HSE06 hybrid DFT predicts that interstitial H near the interfaces of the Hf0.5Zr0.5O2/SiO2/Si(001) structure (0.6 Å into a-SiO2 from interface 2 (first SiO2-Hf0.5Zr0.5O2 interface), bonded to 1 O for q = +1, to 1 Hf for q = -1) (remark: one site in one model) has a net spin moment (charge state +1) of 0.00 μB, a length of the H atom's shortest bond, to O (charge state +1) of 0.971 Å and an intrinsic atomic orbital (IAO) charge of the H atom (charge state +1) of 0.41 e. HSE06 ΔSCF on r2SCAN+rVV10 geometries gives a Sn atom (bonded to 4 N, and to O of the surface) of intact adsorbed Sn(NMe2)4 on dried non-crystalline SiO2 with strained, surface-exposed Si and free OH at an areal density of 1.4 nm⁻² (θ = 0.69 nm⁻²) (remark: not checked against measurements; one small patch, and a learned potential made the glass; the surface is metastable, as it has a lower form) a core-level Sn 3d5/2 binding-energy shift (relative to Sn bonded to 4 N in gaseous Sn(NMe2)4) of 1.45 eV.